Computed values

According to r2SCAN+rVV10, tetragonal K2GaNbS4 in I-42m has a magnetic moment of 0.0 μB per atom.
At the a calculation of effective masses (r2SCAN on HSE06's structure, without spin-orbit coupling) level, tetragonal SrCu2O2 in I41/amd shows a hole mass in the lightest direction of 1.56 mₑ, a hole mass in the heaviest direction of 5.15 mₑ, a holes' distance to the next band at their edge of 0.00 eV, an electrons' least distance to the next band, among the states near their edge of 0.00 eV and a holes' least distance to the next band, among the states near their edge of 0.00 eV.